Computed values

formula & space group & theory & average DOS within approximately ±0.2 eV of the Fermi level [states/eV per atom] & ⟨v$_{F}$⟩ [10⁵ m/s] & arithmetic mean of the Voigt and Reuss shear moduli [GPa] & Hill-averaged Young's modulus [GPa] & C11 [GPa] & C12 [GPa] \\
\hline
Zn$_{2}$Ge & Fm$\bar{3}$m, No. 225 & PBEsol & 0.211 & 10.32 & 15.03 & 42.17 & 85.08 & 65.47 \\